DFT results

* Ta2MnFe [P4/mmm]: GGA-PBE lowest zone-center optical phonon frequency (negative if imaginary) 97.99 1/cm
* CoNi$_{3}$Si$_{8}$ (cobalt nickel silicide) [Pmmm], (001)-plane biaxial strain: -1%: PET-MAD-S 1.6 (machine-learned potential) lowest zone-center optical phonon frequency (negative if imaginary) 146.5 1/cm